With r²SCAN, we obtain for a neutral vacancy on the Zr sublattice (V_{Zr}) (next to 1 C and 5 N) in NbZr₅CN₅ (space group #123) (calculated in a cell of 48 atoms) an avg. 1NN radial relaxation around the defect (+ outward, − inward) of 0.106 Å and a max. displacement of host atoms of 0.134 Å.
Calculations on a neutral Ru-on-Ni antisite (Ru_{Ni}) in Al₄NiRu₃ (space group #139) (calculated in a cell of 32 atoms) with r²SCAN yield an avg. 1NN radial relaxation around the defect (+ outward, − inward) of -0.013 Å and a max. displacement of host atoms of 0.043 Å.
With r²SCAN, we obtain for a neutral Si-on-Ge antisite (Si_{Ge}) in Ti₂SiGe (space group #47) (calculated in a cell of 32 atoms) an avg. 1NN radial relaxation around the defect (+ outward, − inward) of -0.044 Å and a max. displacement of host atoms of 0.128 Å.
With r²SCAN, we obtain for a neutral Nb-on-Ti antisite in Ti4Nb4Rh (space group I4/mmm) (27-atom cell) an avg. 1NN radial relaxation around the defect (+ outward, − inward) of 0.005 Å and a max. displacement of host atoms of 0.022 Å.
Calculations on a neutral Pt-on-Se antisite (Pt_{Se}) in PtLa₂Se (space group #194) (calculated in a cell of 32 atoms) with r²SCAN yield an avg. 1NN radial relaxation around the defect (+ outward, − inward) of -0.077 Å and a max. displacement of host atoms of 0.079 Å.
With r²SCAN, we obtain for a neutral vacancy on the La sublattice (V_{La}) (next to 12 Cu and 4 La) in ZnCu₈La₃ (space group #156) (calculated in a cell of 36 atoms) an avg. 1NN radial relaxation around the defect (+ outward, − inward) of 0.006 Å and a max. displacement of host atoms of 0.623 Å.
With r²SCAN, we obtain for a neutral Cr-on-Si antisite in CrSi2 (space group Fddd) (36-atom cell) (remark: doubtful) an avg. 1NN radial relaxation around the defect (+ outward, − inward) of 0.015 Å and a max. displacement of host atoms of 0.091 Å.
Calculations on a neutral Be vacancy in BeZnS2 (space group I-42d) (32-atom cell) with r²SCAN yield an avg. 1NN radial relaxation around the defect (+ outward, − inward) of 0.057 Å and a max. displacement of host atoms of 0.057 Å.
Calculations on a neutral vacancy on the O sublattice (V_{O}) (site 5 of 5) in NiCa₂Te₄O₁₀Cl₂ (space group #2) (calculated in a cell of 38 atoms) with HSE06 yield an avg. 1NN radial relaxation around the defect (+ outward, − inward) of -0.139 Å and a max. displacement of host atoms of 0.276 Å.
With r²SCAN, we obtain for a neutral K-on-Cs antisite in CsK2CdF5 (space group Immm) (36-atom cell) an avg. 1NN radial relaxation around the defect (+ outward, − inward) of -0.003 Å and a max. displacement of host atoms of 0.456 Å.
Calculations on a neutral vacancy on the N sublattice (V_{N}) (site 1 of 8) in Nb₅Ta₂HfN₈ (space group #1) (calculated in a cell of 32 atoms) with r²SCAN yield an avg. 1NN radial relaxation around the defect (+ outward, − inward) of -0.007 Å and a max. displacement of host atoms of 0.042 Å.
With r²SCAN, we obtain for a neutral vacancy on the Hf sublattice (V_{Hf}) (site 4 of 4) in Ti₂ZrHf₅N₄ (space group #1) (calculated in a cell of 36 atoms) an avg. 1NN radial relaxation around the defect (+ outward, − inward) of 0.011 Å and a max. displacement of host atoms of 0.098 Å.
Calculations on a neutral vacancy on the K sublattice (V_{K}) (site 1 of 2) in NbTaK₂O₆ (space group #8) (calculated in a cell of 30 atoms) with r²SCAN yield an avg. 1NN radial relaxation around the defect (+ outward, − inward) of 0.022 Å and a max. displacement of host atoms of 0.147 Å.
With r²SCAN, we obtain for a neutral C-on-N antisite (C_{N}) in MoNbCN (space group #187) (calculated in a cell of 32 atoms) an avg. 1NN radial relaxation around the defect (+ outward, − inward) of -0.006 Å and a max. displacement of host atoms of 0.021 Å.
With r²SCAN, we obtain for a neutral vacancy on the Ru sublattice (V_{Ru}) (site 2 of 7) in Ru₇Nb₂Ta₂Ti₃ (space group #6) (calculated in a cell of 28 atoms) an avg. 1NN radial relaxation around the defect (+ outward, − inward) of -0.036 Å and a max. displacement of host atoms of 0.137 Å.
With PBEsol, we obtain for a neutral vacancy on the Ni sublattice (V_{Ni}) (next to 3 As) in Ni₂La₂AsP (space group #187) (calculated in a cell of 24 atoms) an avg. 1NN radial relaxation around the defect (+ outward, − inward) of -0.004 Å and a max. displacement of host atoms of 0.012 Å.
Calculations on a neutral Cd-on-Sn antisite (Cd_{Sn}) in cadmium orthostannate (space group #12) (calculated in a cell of 28 atoms) with PBEsol yield an avg. 1NN radial relaxation around the defect (+ outward, − inward) of 0.141 Å and a max. displacement of host atoms of 0.270 Å.
Calculations on a neutral vacancy on the N sublattice (V_{N}) (site 1 of 2) in β-ditantalum nitride (calculated in a cell of 27 atoms) with r²SCAN yield an avg. 1NN radial relaxation around the defect (+ outward, − inward) of -0.005 Å and a max. displacement of host atoms of 0.021 Å.
Calculations on a neutral Y-on-Pt antisite (Y_{Pt}) in Pt₂RhY (space group #123) (calculated in a cell of 32 atoms) with r²SCAN yield an avg. 1NN radial relaxation around the defect (+ outward, − inward) of 0.062 Å and a max. displacement of host atoms of 0.194 Å.
With r²SCAN, we obtain for a neutral Sr vacancy in SrCuSi3 (space group I4mm) (25-atom cell) an avg. 1NN radial relaxation around the defect (+ outward, − inward) of -0.040 Å and a max. displacement of host atoms of 0.092 Å.
With r²SCAN, we obtain for a neutral Ag vacancy (next to 2 Ag, 3 Al and 7 Zn) in Ag3Zn4Al2 (space group C2/m) (36-atom cell) an avg. 1NN radial relaxation around the defect (+ outward, − inward) of -0.062 Å and a max. displacement of host atoms of 0.142 Å.
With r²SCAN, we obtain for a neutral Rh-on-Au antisite (Rh_{Au}) (4-fold site) in Zn₄Au₃RhLa₂ (space group #115) (calculated in a cell of 30 atoms) an avg. 1NN radial relaxation around the defect (+ outward, − inward) of -0.054 Å and a max. displacement of host atoms of 0.215 Å.
Calculations on a neutral Hf-on-Rh antisite in HfRhP (space group P31m) (27-atom cell) with r²SCAN yield an avg. 1NN radial relaxation around the defect (+ outward, − inward) of 0.069 Å and a max. displacement of host atoms of 0.175 Å.
With r2SCAN+D3(BJ), we obtain for a neutral S vacancy (next to 2 Cu and 1 S) in AgCuS6 (space group P-1) (32-atom cell) an avg. 1NN radial relaxation around the defect (+ outward, − inward) of -0.650 Å and a max. displacement of host atoms of 1.672 Å.
Calculations on a neutral vacancy on the Mg sublattice (V_{Mg}) in BiMgRb (space group #129) (calculated in a cell of 24 atoms) with r²SCAN yield an avg. 1NN radial relaxation around the defect (+ outward, − inward) of -0.001 Å and a max. displacement of host atoms of 0.132 Å.
Calculations on a neutral vacancy on the Zn sublattice (V_{Zn}) in ZnPd₆Zr (space group #123) (calculated in a cell of 32 atoms) with r²SCAN yield an avg. 1NN radial relaxation around the defect (+ outward, − inward) of 0.007 Å and a max. displacement of host atoms of 0.050 Å.
With r²SCAN, we obtain for a neutral Ge vacancy (site 2 of 2) in Rb3KZn2Ge2 (space group Pm) (32-atom cell) an avg. 1NN radial relaxation around the defect (+ outward, − inward) of -0.082 Å and a max. displacement of host atoms of 0.427 Å.
Calculations on a neutral vacancy on the La sublattice (V_{La}) in PdPtLa₂P₂ (space group #187) (calculated in a cell of 24 atoms) with r²SCAN yield an avg. 1NN radial relaxation around the defect (+ outward, − inward) of -0.009 Å and a max. displacement of host atoms of 0.058 Å.
Calculations on a neutral S-on-Zn antisite (S_{Zn}) (site 2 of 2) in Zn₂MgS₃ (space group #157) (calculated in a cell of 36 atoms) with r²SCAN yield an avg. 1NN radial relaxation around the defect (+ outward, − inward) of 0.114 Å and a max. displacement of host atoms of 0.280 Å.
Calculations on a neutral vacancy on the In sublattice (V_{In}) (site 3 of 4) in In₄P₃Sb (space group #1) (calculated in a cell of 32 atoms) with r²SCAN yield an avg. 1NN radial relaxation around the defect (+ outward, − inward) of -0.393 Å and a max. displacement of host atoms of 0.630 Å.
Calculations on a neutral Al-on-P antisite (Al_{P}) (site 2 of 3) in Al₃Ga₅P₃As₅ (space group #156) (calculated in a cell of 48 atoms) with r²SCAN yield an avg. 1NN radial relaxation around the defect (+ outward, − inward) of 0.171 Å and a max. displacement of host atoms of 0.205 Å.
Calculations on a neutral vacancy on the Al sublattice (V_{Al}) (site 2 of 2) in Al₂FeBiO₆ (space group #146) (calculated in a cell of 40 atoms) with r²SCAN (remark: not the ground state) yield an avg. 1NN radial relaxation around the defect (+ outward, − inward) of 0.189 Å and a max. displacement of host atoms of 0.579 Å.